* the reaction Al(acac)(CH3)* → Al(CH3)* + acac* on Mo(111), acac: acetylacetonate: harmonic transition-state theory on r²SCAN+rVV10//rev-vdW-DF2 (remark: the same calculation in rev-vdW-DF2 missed its lab check on barriers) log10 of the forward rate constant in s⁻¹ (200 °C) -5.1, log10 of the forward rate constant in s⁻¹ (300 °C) -1.7, log10 of the forward rate constant in s⁻¹ (400 °C) 0.8, log10 of the backward rate constant in s⁻¹ (300 °C, per site at unit coverages) -0.5
* H2O* → OH* + H* on Ir(111) already carrying 7.8 × 10¹⁴ Cl adatoms/cm², 1.03 nm² cell: harmonic transition-state theory on rev-vdW-DF2 (remark: this method missed its lab check on clean surfaces' barriers; the layer rearranges into a higher form than its reference, and a lower one may exist; the search may have missed a lower arrangement of the layer) log10 of the forward rate constant in s⁻¹ (200 °C) -1.6, log10 of the forward rate constant in s⁻¹ (300 °C) 1.0, log10 of the forward rate constant in s⁻¹ (400 °C) 2.8, log10 of the backward rate constant in s⁻¹ (300 °C, per site at unit coverages) 9.9, log10 of the reaction probability per collision from the gas (300 °C, if the layer doesn't block it) -9.0
* reaction of adsorbed cyclo[CCHCH(O)CHCH] with adsorbed O to adsorbed cyclo[CCCHCH(O)CH] and OH on Rh(100): harmonic transition-state theory on RPBE//rev-vdW-DF2 log10 of the forward rate constant in s⁻¹ (200 °C, per site at unit coverages) 0.8, log10 of the forward rate constant in s⁻¹ (300 °C, per site at unit coverages) 2.9, log10 of the forward rate constant in s⁻¹ (400 °C, per site at unit coverages) 4.3, log10 of the backward rate constant in s⁻¹ (300 °C, per site at unit coverages) 3.2
* the reaction Ru(cymene)(chd)* + O* → Ru(cyclo[C(C(CH3)2)CHCHC(CH3)CHCH])(chd)* + OH* on Ru(0001) precovered with 7.5 O per nm², 1.59 nm² cell, chd: 1,3-cyclohexadiene, cymene: p-cymene: harmonic transition-state theory on optB88-vdW//rev-vdW-DF2 (remark: the same calculation in rev-vdW-DF2 missed its lab check on clean surfaces' barriers; includes a transfer of charge that depends on the cell, and is probably overstated; may be too fast, as any rise to the separated fragments isn't counted) log10 of the forward rate constant in s⁻¹ (200 °C, per site at unit coverages) 5.3, log10 of the forward rate constant in s⁻¹ (300 °C, per site at unit coverages) 6.7, log10 of the forward rate constant in s⁻¹ (400 °C, per site at unit coverages) 7.7
* reaction SiCl* + H* → HCl* + Si* on Ni/Si-terminated NiSi(010) (axes b < a < c): harmonic transition-state theory on rev-vdW-DF2 (remark: this method missed its lab check on barriers; only an estimate, as no saddle converged) log10 of the forward rate constant in s⁻¹ (200 °C, per site at unit coverages) -2.2, log10 of the forward rate constant in s⁻¹ (300 °C, per site at unit coverages) 0.8, log10 of the forward rate constant in s⁻¹ (400 °C, per site at unit coverages) 2.8, log10 of the backward rate constant in s⁻¹ (300 °C, per site at unit coverages) 13.1
* dissociation of adsorbed Al(N(CH3)2)(CH3) into adsorbed Al(CH3) and adsorbed N(CH3)2 on Al-terminated D023-ZrAl3(110): harmonic transition-state theory on r²SCAN+rVV10//rev-vdW-DF2 (remark: the same calculation in rev-vdW-DF2 missed its lab check on barriers) log10 of the forward rate constant in s⁻¹ (200 °C) 5.1, log10 of the forward rate constant in s⁻¹ (300 °C) 6.5, log10 of the forward rate constant in s⁻¹ (400 °C) 7.5, log10 of the backward rate constant in s⁻¹ (300 °C, per site at unit coverages) 5.0
* reaction NiCp(NO)* → Ni(Cp)* + NO* on Si-terminated NiSi2(111) precovered with 7.8 H per nm², 1.15 nm² cell: harmonic transition-state theory on rev-vdW-DF2 (remark: this method missed its lab check on clean surfaces' barriers; the layer rearranges into a higher form than its reference, and a lower one may exist; may be too fast, as any rise to the separated fragments isn't counted) log10 of the forward rate constant in s⁻¹ (200 °C) 6.5, log10 of the forward rate constant in s⁻¹ (300 °C) 7.6, log10 of the forward rate constant in s⁻¹ (400 °C) 8.4, log10 of the reaction probability per collision from the gas (300 °C, if the layer doesn't block it) -5.5
* elementary step Al(N(CH3)2)3(ads) → Al(N(CH3)2)2(ads) + N(CH3)2(ads) on Ru-precovered RuAl(100) (Al termination, 22.3 Ru nm⁻²), 1.61 nm² cell: harmonic transition-state theory on RPBE//rev-vdW-DF2 (remark: the program warned about an electronic state; the search may have missed a lower arrangement of the layer; may be too fast, as any rise to the separated fragments isn't counted) log10 of the forward rate constant in s⁻¹ (200 °C) 6.8, log10 of the forward rate constant in s⁻¹ (300 °C) 7.9, log10 of the forward rate constant in s⁻¹ (400 °C) 8.7, log10 of the reaction probability per collision from the gas (300 °C) 0.0
* acac(ads) → CH3C(O)CHC(CH2)O(ads) + H(ads) on Al-terminated NiAl(100), acac: acetylacetonate: harmonic transition-state theory on optB88-vdW//rev-vdW-DF2 (remark: the same calculation in rev-vdW-DF2 missed its lab check on barriers) log10 of the forward rate constant in s⁻¹ (200 °C) 6.0, log10 of the forward rate constant in s⁻¹ (300 °C) 7.2, log10 of the forward rate constant in s⁻¹ (400 °C) 8.1, log10 of the backward rate constant in s⁻¹ (300 °C, per site at unit coverages) -0.7
* dissociation of adsorbed CH3C(CH2)NCCH3 into adsorbed CH3CNC(CH2)CH2 and H on the Co/Si-terminated CoSi2(110) surface: harmonic transition-state theory on rev-vdW-DF2 (remark: this method missed its lab check on barriers; the surface itself rearranges) log10 of the forward rate constant in s⁻¹ (200 °C) 7.8, log10 of the forward rate constant in s⁻¹ (300 °C) 8.7, log10 of the forward rate constant in s⁻¹ (400 °C) 9.4, log10 of the backward rate constant in s⁻¹ (300 °C, per site at unit coverages) 9.2
* adsorbed CH2NC splitting into adsorbed CH2 and CN on the C54-TiSi2(131) slab (Si/Ti-terminated, axes a < b < c): harmonic transition-state theory on optB88-vdW//rev-vdW-DF2 (remark: the same calculation in rev-vdW-DF2 missed its lab check on barriers) log10 of the forward rate constant in s⁻¹ (200 °C) 2.6, log10 of the forward rate constant in s⁻¹ (300 °C) 4.3, log10 of the forward rate constant in s⁻¹ (400 °C) 5.6, log10 of the backward rate constant in s⁻¹ (300 °C, per site at unit coverages) -2.6
* SiBrCl2* dissociation to SiCl2* and Br* on Mo/Si-terminated t-MoSi2(110): harmonic transition-state theory on optB88-vdW//rev-vdW-DF2 (remark: the same calculation in rev-vdW-DF2 missed its lab check on barriers) log10 of the forward rate constant in s⁻¹ (200 °C) 12.8, log10 of the forward rate constant in s⁻¹ (300 °C) 12.8, log10 of the forward rate constant in s⁻¹ (400 °C) 12.8, log10 of the backward rate constant in s⁻¹ (300 °C, per site at unit coverages) 11.4